Calculated properties

KLaZrSnO6 (I-4, tetragonal), +2% (110) biaxial strain, out-of-plane dimension fixed / HSE06@PBE / calculated band-gap energy: 5.5 eV
Ca4As2ClI (R-3m, rhombohedral), 40% unlike-species pairs, R-3m ordering / DFT-HSE06 / calculated band-gap energy: 2.2 eV
dicobalt boride (I4/mcm, tetragonal) / BLYP / calculated band-gap energy: 0.0 eV; vs observed: band gap = 0 eV (a metal, no gap)
monoclinic aluminium niobate / DFT-PBEsol / calculated band-gap energy: 3.6 eV
CoB2PbO6 (R-3) / DFT-PBEsol (remark: doubtful: the run may have ended in a false, metastable or unconverged electronic or spin state) / calculated band-gap energy: 0.0 eV
NaAgGa2Se4 (I-42m, tetragonal) / vdW-DF3-opt1 / calculated band-gap energy: 0.4 eV
Mn3Zn11 (Immm, orthorhombic) / DFT (LDA) / calculated band-gap energy: 0.0 eV
W2Ru5Co (Amm2, orthorhombic) / HSEsol+SOC / calculated band-gap energy: 0.0 eV
HfZrPtCo (F-43m) / DFT-r2SCAN / calculated band-gap energy: 0.0 eV
SOI2 (P2_1/m, monoclinic), lattice parameters set to SOBr2 values / RS-DDH / calculated band-gap energy: 1.4 eV
ordered Hf0.75Zr0.25O2 (P-4m2, tetragonal), lattice parameters set to Hf3TiO8 values / DFT-HSE06 / calculated band-gap energy: 6.2 eV
MoCr4Ga (F-43m, cubic) / DFT-HSE06 / calculated band-gap energy: 0.0 eV